{"formula": "low-density amorphous InGaZnO₄ (5.53 g/cm³)", "case": "O atom (neighbours Ga at 1.87 Å (which has 4 O), Zn at 2.01 Å (4 O), In at 2.20 Å (5 O); 3.89 Å from the defect) at an O vacancy holding one H (charge -1; as H on metal; the missing O was bonded to 3 In and 1 Ga; nearest metals Ga at 2.0 Å, In at 2.2 Å, In at 2.3 Å, In at 2.7 Å and In at 3.0 Å)", "xc": "HSE06 on r2SCAN geometries", "remark": "such values missed their lab check; a learned potential made the glass; metals trap two of the electrons, and in HSE06 such forms are almost never as stable as charge +1", "oxygen-17 quadrupolar coupling C_Q [MHz]": 4.11, "asymmetry parameter η of the electric field gradient tensor": 0.14}